{"formula": "MgCd₃Zn₂S₆", "sg": "P31m", "xc": "HSE06", "formation energy per atom [eV per atom]": -0.96}
{"formula": "Mg3SiS", "sg": "Imma", "xc": "r2SCAN", "formation energy per atom [eV per atom]": -0.54}
{"formula": "YSc3Ru6Ni2", "sg": "R3m", "xc": "MACE-MPA-0 (machine-learned potential)", "formation energy per atom [eV per atom]": -0.38}
{"formula": "Pt3Sn4", "sg": "R-3m", "xc": "PBEsol", "formation energy per atom [eV per atom]": -0.54}
{"formula": "FePtCu", "sg": "Imm2", "xc": "AM05", "remark": "doubtful: it includes the strain energy of another functional's geometry", "formation energy per atom [eV per atom]": -0.11}
{"formula": "BaCuSn3", "sg": "I4mm", "xc": "r2SCAN", "remark": "doubtful: it includes the strain energy of another functional's geometry", "formation energy per atom [eV per atom]": -0.41}
{"formula": "Pt5Zn3", "sg": "Cmmm", "xc": "r2SCAN", "formation energy per atom [eV per atom]": -0.49}
{"formula": "SrLa₅Ag₆", "sg": "Cmmm", "xc": "MACE-MPA-0 (machine-learned potential)", "formation energy per atom [eV per atom]": -0.27}
{"formula": "TiMnRuSn", "sg": "F4̄3m", "xc": "LDA", "remark": "doubtful: it includes the strain energy of another functional's geometry", "formation energy per atom [eV per atom]": -0.34}
{"formula": "Hf₂ZrTiSe₈", "sg": "C2/m", "xc": "LDA", "remark": "doubtful: it includes the strain energy of another functional's geometry", "formation energy per atom [eV per atom]": -1.25}
{"formula": "GaSn₂Bi", "sg": "I4̄2d", "xc": "PBEsol", "formation energy per atom [eV per atom]": 0.06}
{"formula": "MnAg₈", "sg": "I4/mmm", "xc": "PBEsol", "formation energy per atom [eV per atom]": 0.09}
{"formula": "ordered Ba₀.₅Sr₀.₅S₆", "sg": "C2", "xc": "MACE-MPA-0 (machine-learned potential)", "formation energy per atom [eV per atom]": -0.50}
{"formula": "Nb₆WMo₅", "sg": "Immm", "xc": "LDA", "remark": "doubtful: it includes the strain energy of another functional's geometry", "formation energy per atom [eV per atom]": -0.10}
{"formula": "Sc₅Sb₂P₂Se", "sg": "C2/m", "xc": "PET-OMat-S (machine-learned potential)", "formation energy per atom [eV per atom]": -1.28}
{"formula": "La8Al2Sb2SeS3", "sg": "C2/m", "xc": "PBEsol", "formation energy per atom [eV per atom]": -1.37}
{"formula": "BaAlGa₃O₇", "sg": "P6₃", "xc": "TPSS", "remark": "doubtful: it includes the strain energy of another functional's geometry", "formation energy per atom [eV per atom]": -2.41}
{"formula": "SrZn₂", "sg": "P6₃/mmc", "xc": "SevenNet-0 (machine-learned potential)", "formation energy per atom [eV per atom]": -0.20}
{"formula": "Cs₂UI₅Br", "sg": "I4mm", "xc": "PET-OMat-S (machine-learned potential)", "formation energy per atom [eV per atom]": -1.43}
{"formula": "FeCo₄", "sg": "P3̄m1", "xc": "PBEsol", "formation energy per atom [eV per atom]": 0.04}
{"formula": "Pb₂Sn₆Se₅S₃", "sg": "Cm", "xc": "SOGGA", "remark": "doubtful: it includes the strain energy of another functional's geometry", "formation energy per atom [eV per atom]": -0.45}
{"formula": "Ge2SeTe", "sg": "P21/m", "xc": "HSE06", "remark": "doubtful: it includes the strain energy of another functional's geometry", "formation energy per atom [eV per atom]": -0.08}
{"formula": "Nb₅WPtAl", "sg": "Pmm2", "xc": "PBEsol", "formation energy per atom [eV per atom]": -0.27}
{"formula": "Ru₂TaVO₈", "sg": "Imm2", "xc": "HSE06", "formation energy per atom [eV per atom]": -1.88}